r2SCAN+SOC gives neutral Zn$_{Ti}$ in Ti$_{3}$Ir$_{2}$Zn$_{3}$ [P$\bar{6}$2m] (24-atom cell) a near-Fermi-level density of states (DOS, window half-width ≈ 0.4 eV) of 0.560 states/eV per atom.